Computed values

- MgCu2SiS3Se (space group Cm): MS0 electron effective mass 0.25 m_e
- AlZr₂Ag (space group P4/mmm): HSE06 density of states within about 0.2 eV of the Fermi level 0.593 states/eV per atom, mean Fermi velocity 4.642 10⁵ m/s
- ordered Na₀.₅Li₀.₅SnBr₃ (space group R3), at the lattice parameters of NaLiSn₂Cl₆: HISS+SOC theoretical smallest direct gap 3.274 eV
- W2Co (space group Fmmm): r2SCAN density 16.90 g/cm³, mean distance to the nearest neighbour 2.534 Å, lattice constant a 3.476 Å, lattice constant b 4.049 Å, lattice constant c 11.91 Å, mean distance from the Co site to its 14 nearest neighbours 2.765 Å
- Cd₃ZnMg₂O₆ (space group P1): LDA (remark: doubtful: it includes the strain energy of another functional's geometry) energy of mixing from MgZn2O3 and MgCd2O3 in the Cc structure 10.13 meV/atom
- Sc3In2N5 (space group R-3m): PBEsol formation energy -1.14 eV/atom
- ordered Ga₀.₆₂₅Sc₀.₃₇₅N (space group P3m1): r2SCAN static dielectric constant 11.4
- Ni₂PdHfGe₂ (space group P4mm), (001) plane strained biaxially by +1%: r2SCAN volume 14.8 Å³/atom
- Hf2ZrNbN4 (space group P3m1): PBEsol lowest optical phonon at the zone centre (negative if imaginary) 100.8 cm⁻¹, resistivity from phonons at 300 K (in the basal plane) 97.94 μΩ cm, resistivity from phonons at 300 K (along c) 15.51 μΩ cm, electron-phonon coupling constant λ 0.530, electrons' mean free path at 300 K 4.619 nm
- CdBeZn2S4 (space group P3m1), +4.5% shear strain between [1-100] and [0001]: r²SCAN+D3(BJ) mean electronic relative permittivity 5.337, long-wavelength refractive index (mean over directions) 2.310
- ZnO (space group P42/mmc): r2SCAN density of states within about 0.2 eV of the Fermi level 0.029 states/eV per atom
- ordered Si₀.₅Ge₀.₁₂₅Sn₀.₃₇₅ (space group R3m): r2SCAN formation energy 0.18 eV/atom